crystal & space group & method & E$_f$ [eV atom⁻¹] \\
\hline
Pt3Au2 & R-3m & r2SCAN & 0.0 \\
Ga$_6$KPt & P4/mmm & PBEsol & -0.3 \\